DFT-HSE06 gives PdGa (Pm$\bar{3}$m) a DOS within ~0.2 eV of E$_F$ of 0.293 states/eV per atom and an average Fermi velocity of 10.39 10⁵ m/s.
DFT-r2SCAN predicts that Gd$_4$BiSbN$_4$ (P4/mmm) has a DOS within ~0.2 eV of E$_F$ of 0.435 states/eV per atom, a spin polarization ratio near the Fermi energy of 55.46 %, a G$_H$ of 18.76 GPa, a VRH Young's modulus of 49.30 GPa, an elastic constant C$_{11}$ of 84.80 GPa and an elastic constant C$_{12}$ of 43.76 GPa.
DFT-HSE06 gives YRu$_2$Cu$_3$ (P6/mmm) a DOS within ~0.2 eV of E$_F$ of 0.678 states/eV per atom, a G$_H$ of 47.65 GPa, a VRH Young's modulus of 129.2 GPa, an elastic constant C$_{11}$ of 199.7 GPa, an elastic constant C$_{12}$ of 147.3 GPa and an elastic constant C$_{13}$ of 93.79 GPa.
DFT-r2SCAN gives GaAlNAs (Pmm2) a DOS within ~0.2 eV of E$_F$ of 0.111 states/eV per atom.
DFT-r2SCAN gives antiperovskite Sc$_3$InN (+1.2% biaxial strain in the (111) plane) a DOS within ~0.2 eV of E$_F$ of 0.493 states/eV per atom, a ΔE vs. the undeformed cell of 3.874 meV/atom and a mean in-plane normal stress in the tension-positive convention of 3.003 GPa.
DFT (LDA) gives ZrTiPd$_2$Si$_4$ (Pm) a DOS within ~0.2 eV of E$_F$ of 0.428 states/eV per atom.
DFT-r2SCAN predicts that Mn3Si (Pm-3m) has a DOS within ~0.2 eV of E$_F$ of 0.761 states/eV per atom, an average Fermi velocity of 1.998 10⁵ m/s, a spin polarization ratio near the Fermi energy of -11.38 %, a G$_H$ of 95.40 GPa, a VRH Young's modulus of 190.4 GPa and an elastic constant C$_{11}$ of 141.3 GPa.
DFT-PBEsol gives HfWS4 (C2/m) a DOS within ~0.2 eV of E$_F$ of 0.506 states/eV per atom.
DFT-HSE06 predicts that Sc$_4$Sb$_2$SiP (P$\bar{3}$m1) has a DOS within ~0.2 eV of E$_F$ of 0.289 states/eV per atom.
DFT-PBEsol predicts that Hf2Ti2Al3 (P6/mmm) (+3% uniaxial strain along [1-100], other dimensions held) has a DOS within ~0.2 eV of E$_F$ of 0.516 states/eV per atom, a ΔE vs. the undeformed cell of 10.77 meV/atom and an axial stress under uniaxial loading (tensile positive) of 6.673 GPa.
SCAN+rVV10 gives NiCu (Pm$\bar{3}$m) a DOS within ~0.2 eV of E$_F$ of 1.377 states/eV per atom, an average Fermi velocity of 2.020 10⁵ m/s, a spin polarization ratio near the Fermi energy of -61.37 % and a largest on-site spin moment of 0.210 Bohr magnetons.
rVV10 gives ZrV$_2$C$_2$ (Immm) a DOS within ~0.2 eV of E$_F$ of 0.397 states/eV per atom.
optB88-vdW predicts that Sn$_3$S$_4$Te$_2$ (P3m1) has a DOS within ~0.2 eV of E$_F$ of 0.267 states/eV per atom.
PBEsol+SOC gives Zr$_5$FeZn$_4$ (P4/mmm) a DOS within ~0.2 eV of E$_F$ of 0.500 states/eV per atom, a largest on-site spin moment of 0.971 Bohr magnetons and a maximum absolute m$_{orb}$ over all atomic sites of 0.027 Bohr magnetons.
DFT-r2SCAN gives Mg4RhPdGe2 (P-6m2) a DOS within ~0.2 eV of E$_F$ of 0.170 states/eV per atom.
DFT-r2SCAN gives ScCr$_2$Ge$_2$ (I4/mmm) (-1.5% biaxial strain in the (001) plane) a DOS within ~0.2 eV of E$_F$ of 0.389 states/eV per atom, a largest on-site spin moment of 3.049 Bohr magnetons, a ΔE vs. the undeformed cell of 4.245 meV/atom and a mean in-plane normal stress in the tension-positive convention of -2.761 GPa.
rSCAN gives CrH3 (Pm-3m) a DOS within ~0.2 eV of E$_F$ of 0.170 states/eV per atom, an average Fermi velocity of 4.988 10⁵ m/s, a spin polarization ratio near the Fermi energy of -40.34 % and a largest on-site spin moment of 2.611 Bohr magnetons.
rMS-RPBEl gives IrCuAl$_2$ (Cmme) (-1.6% uniaxial strain along [010]) a DOS within ~0.2 eV of E$_F$ of 0.084 states/eV per atom.
DFT-r2SCAN predicts that UNi2P2 (I4/mmm) (+2.25% uniaxial strain along [110]) has a DOS within ~0.2 eV of E$_F$ of 0.651 states/eV per atom, a spin polarization ratio near the Fermi energy of 41.21 % and a largest on-site spin moment of 2.194 Bohr magnetons.
DFT-PBEsol predicts that YSc2Pd3 (P4/mmm) (+1.6% biaxial strain in the (001) plane) has a DOS within ~0.2 eV of E$_F$ of 0.668 states/eV per atom and a mean in-plane normal stress in the tension-positive convention of 2.843 GPa.
DFT (LDA) gives Cd$_2$SnGeAs$_4$ (I$\bar{4}$2m) a DOS within ~0.2 eV of E$_F$ of 0.120 states/eV per atom.
DFT-PBEsol predicts that La$_3$LuCo$_4$Sn$_2$ (Amm2) (at 1.5 GPa) has a DOS within ~0.2 eV of E$_F$ of 0.868 states/eV per atom, a spin polarization ratio near the Fermi energy of -7.79 % and a largest on-site spin moment of 0.484 Bohr magnetons.
DFT-r2SCAN predicts that Hf$_2$MnRu$_3$ (R$\bar{3}$m) has a DOS within ~0.2 eV of E$_F$ of 0.627 states/eV per atom, a spin polarization ratio near the Fermi energy of 12.19 % and a largest on-site spin moment of 3.207 Bohr magnetons.
DFT-r2SCAN gives TiVCr2N4 (Pmm2) (at 4.5 GPa) a DOS within ~0.2 eV of E$_F$ of 0.484 states/eV per atom, a spin polarization ratio near the Fermi energy of 42.57 % and a largest on-site spin moment of 2.744 Bohr magnetons.